Calculated properties

| crystal | space group | functional | result |
|---|---|---|---|
| AcAg2O4 | C2/c, no. 15 | HSE06 hybrid DFT | max abs(m) in Ag atomic spheres 0.46 Bohr magnetons; max abs(m) in O atomic spheres 0.13 Bohr magnetons |
| Ba8H2As4O | I4/mmm | r2SCAN+rVV10 | formation energy per atom -1.42 eV atom⁻¹ |